Calculations on TiNiAs2 in Pnma with r2SCAN yield a shear modulus of 70 GPa and a Young's modulus of 179 GPa.
Calculations on the calcium bismuth selenide Ca2Bi2Se5 in P-3m1 with r2SCAN yield a formation energy of -1.26 eV/atom.
With r2SCAN+D4, we obtain for Y2PI2 in R-3m a shear modulus of 16 GPa and a Young's modulus of 41 GPa.
With the study of a defect (r2SCAN+rVV10, against HSE06's band edges), we obtain for interstitial Na in Ag2CdSnS4 in Pm a defect's formation energy in mid-gap, under the growth that favours it of 0.15 eV and an interstitial's formation energy in mid-gap, from its element of -2.01 eV.